{"compound": "Ta2O5 (0 1 0)", "space_group": "Cmmm", "system": "19.4 Å thick layer", "method": "PBE", "E_vac − E_CBM [eV]": 4.46, "lab value": "Ta2O5 (phase not stated): electron affinity 3.3 eV"}